DFT results

Q: What does mBEEF give for CoAsO₄ (Pnc2, #30) (remark: doubtful: it includes the strain energy of another functional's geometry)?
A: The ΔE (vs. P2/m phase) is 32.52 meV atom⁻¹.

Q: What does PET-OMAD-S (machine-learned potential) give for SnSTe (P3m1, #156) (remark: doubtful: it includes the strain energy of another functional's geometry)?
A: The ΔE (vs. P2/m phase) is 29.05 meV atom⁻¹.

Q: What does PET-OMat-S (machine-learned potential) give for Fe₃Pt (P4/mmm, #123)?
A: The ΔE (vs. P2/m phase) is -12.33 meV atom⁻¹.